perovskite strontium molybdenum trioxide (Pm3̄m), in the BaMoO₃ lattice
functional: GGA-PBEsol
calculated band-gap energy: 0.00 eV

MgMnTe2 (Pmn21)
functional: vdW-DF
remark: not the ground state
calculated band-gap energy: 0.66 eV

Li1 Se2 Y1 (R3̄m)
functional: GGA-PBEsol
calculated band-gap energy: 1.34 eV

Pt3 S1 Se5 (P3m1), +2% equibiaxial strain in (0001)
functional: LDA
calculated band-gap energy: 0.00 eV

Nb1 Si4 Ti1 (C2/m), -0.75% equibiaxial strain in (001)
functional: GGA-PBE
calculated band-gap energy: 0.00 eV

Ge1 Ti1 (F4̄3m)
functional: GGA-PBE
calculated band-gap energy: 0.25 eV

W3Ti2Si4 (C2/m)
functional: TPSS
calculated band-gap energy: 0.00 eV

Al2 La1 O6 Sc1 (Imm2)
functional: HSE
calculated band-gap energy: 5.50 eV

Al1 In1 Sb2 (P4̄m2), +0.5% equibiaxial strain in (001)
functional: GGA-PBEsol
calculated band-gap energy: 0.46 eV

Ge1 O4 Ti1 (Cmmm), -2% equibiaxial strain in (100)
functional: B3LYP
calculated band-gap energy: 3.18 eV

Mo4SSeTe6 (Pm), +1% uniaxial strain along [010]
functional: LDA
calculated band-gap energy: 0.30 eV

Co3 Ni3 S3 Sn4 Te1 (Cm), -2.4% strain along [010], no Poisson relaxation
functional: GGA-PBEsol
calculated band-gap energy: 0.00 eV

antiperovskite Sc₃TlC
functional: GGA-PBE
calculated band-gap energy: 0.00 eV

GaB2Al3As6 (P31m)
functional: HSE06@PBE
calculated band-gap energy: 1.28 eV

alpha-gallium sesquioxide (R3̄c), under uniaxial strain of +1.2% in the [0001] direction
functional: HSE06@PBE
calculated band-gap energy: 3.89 eV
experiment: unstrained Ga2O3 (α, corundum, R-3c): band gap = 5.1 eV

Br3 I3 La2 (P6̄)
functional: HSE
calculated band-gap energy: 3.78 eV

wurtzite ZnSe (P63mc)
functional: LDA
calculated band-gap energy: 1.13 eV
experiment: band gap = 2.8 eV (wurtzite, 300 K, direct)

Ca1 O6 Pb1 Ti2 (P4/mmm), at a pressure of 4.5 GPa
functional: HSEsol
calculated band-gap energy: 3.25 eV

Ga1 N2 Sc1 (P4/mmm)
functional: HSE
calculated band-gap energy: 0.44 eV

Mg1 O6 Zn5 (P31m), -1% equibiaxial strain in (101̄0)
functional: LDA
calculated band-gap energy: 1.37 eV

WS₂ (tungsten(IV) sulfide) (P6₃/mmc)
functional: HSE
calculated band-gap energy: 1.39 eV
experiment: band gap = 1.4 eV (bulk, indirect)

Au1 Cl1 In1 N1 (R3m)
functional: optB88-vdW
calculated band-gap energy: 0.00 eV

K2 Nb1 O6 Ta1 (P4/mmm)
functional: AM05
calculated band-gap energy: 1.57 eV
experiment: KTa0.5Nb0.5O3 (alloy): band gap = 3.6 eV

C2 Cd1 O6 Zn1 (R3̄)
functional: HSE06@PBE
calculated band-gap energy: 5.27 eV

Au4 Bi1 Pb1 (F4̄3m), +1.6% (001) biaxial strain, out-of-plane dimension fixed
functional: GGA-PBE
calculated band-gap energy: 0.00 eV

Be3 Cd1 O4 (I4̄2m)
functional: HSE06@PBE
calculated band-gap energy: 4.60 eV

Ge2 Hf1 O8 Zr1 (I4̄), +1% equibiaxial strain in (001)
functional: GGA-PBE
calculated band-gap energy: 3.80 eV

Pb2 Pd2 Sc1 Ta1 (R3m)
functional: GGA-PBE
calculated band-gap energy: 0.41 eV

Ge1 N4 Pb2 Zr1 (Cm), -1% equibiaxial strain in (100)
functional: GGA-PBE
calculated band-gap energy: 1.70 eV

As1 Nb3 P2 (Cm), ordered Cm structure with 42% unlike-atom pairs
functional: r²SCAN
calculated band-gap energy: 0.00 eV

YAlO₃ (yttrium monoaluminate) (R32), at a pressure of 4 GPa
functional: HSE
calculated band-gap energy: 5.93 eV

O6 Pb1 Sr1 Ti2 (Imm2), under uniaxial strain of +3% in the [001] direction
functional: LDA+U
calculated band-gap energy: 2.72 eV
experiment: Pb0.5Sr0.5TiO3 (alloy): optical gap = 3.55 eV (film)